First-principles data

With r2SCAN, we obtain for an O atom (neighbours Ga at 1.86 Å (which has 4 O), Ga at 1.91 Å (4 O), Ga at 2.03 Å (4 O); 1.69 Å from the defect) at an O vacancy (charge +2; the missing O was bonded to 3 Ga; nearest metals Ga at 2.2 Å, Ga at 2.3 Å, Ga at 2.3 Å, Ga at 3.4 Å and In at 3.4 Å) in amorphous indium-gallium oxide (1:5 In:Ga) (remark: not checked against measurements; a learned potential made the glass; without the cell's charged background, about 0.2 eV higher per unit of positive charge; with the core hole its sign may differ) an initial-state O 1s core-level shift (CLS) from the mean O binding energy in the defect-free film of 0.95 eV and an initial-state contribution to the O 1s binding energy shift, referenced to the same atom with no defect present of 0.94 eV.